Simulation summary

r2SCAN+rVV10 predicts that atomic F adsorbed on hydroxylated wurtzite ZnO(10-10), with 3.0 terminal OH, 3.0 bridging OH and 3.0 H2O per nm² (0.75 adsorbates per nm²) (remark: a self-trapped state could be lower; the gap nearly closes, so it's sensitive to the cell and method) has a closest bonding distance of adsorbate F to surface Zn of 1.99 Å.